DFT results

Be4Zn2Se5Te (P3m1) (+1% biaxial strain in the (0001) plane) was studied in HSE06 hybrid DFT, where its calculated Eg^dir equals 2.874 eV, its elastic strain energy equals 1.663 meV atom⁻¹ and its mean in-plane stress σ∥ (positive = tensile) equals 1.472 GPa. Al5Zn2Ti (C2/m) (ε_biax = +1% in the (010) plane) was studied in HSE06 hybrid DFT, where its volume equals 16 Å³/atom. Within DFT (PBEsol), NbCr3Cu2S8 (R-3m) is found to have a volume of 17 Å³/atom. Within DFT-LDA, silicon carbide (P3m1) (under uniaxial strain of +2% in the [1-100] direction) is found to have a conduction-band effective mass of 0.36 m_0. Measurements on unstrained SiC (alpha, wurtzite, P63mc) find an electron mass of 0.6 m_e (300 K). TlSc3 (Pm-3m) was studied in DFT (PBEsol), where its volume equals 22 Å³/atom. C3H12GaN (R3m) was studied in HSE06+D3 (remark: doubtful: two programs disagree under rVV10), where its lowest zone-center optical phonon frequency (negative if imaginary) equals -34.47 cm^-1. Within GLLB-SC, hexagonal lithium peroxide (P6_3/mmc) (remark: doubtful) is found to have a hole effective mass (harmonic mean over directions) of 2.081 m_0. Within rVV10, C20H28F2O4 (P2_1/c) (remark: doubtful) is found to have a volume of 8 Å³/atom. Within MACE-MPA-0+D3(BJ) (machine-learned potential), C6H11NO2 (Pna2_1) (pressure: 2 GPa) is found to have a volume of 8 Å³/atom. MoMgF6 (Fm-3m) was studied in DFT (PBEsol), where its volume equals 15 Å³/atom. ordered ZrSe1.5Te0.5 (C2/m) (under uniaxial strain of +1% in the [010] direction) was studied in r2SCAN+D3(BJ), where its calculated Eg equals 0.2 eV. YTaBi2O8 (Immm) was studied in DFT (PBEsol), where its Debye temperature derived from elastic moduli equals 382.2 K.